First-principles data

formula; symmetry; system; lab value; functional; computed bandgap [eV]
silver vanadium oxide (Ag3VO4); C2/c; based on the r2SCAN crystal structure; -; B3LYP; 2.46
HgIn2Te4; I-42m; -; band gap 0.9 eV (defect stannite, single crystal, 300 K, direct, E perpendicular to c, electroreflectance); B3LYP; 1.32
cubic NaClO3; -; -; -; r²SCAN0; 8.84
Pb5S2I6; C2/m; -; optical gap 2.0 eV (approximate value, reflection spectra); r²SCAN; 2.16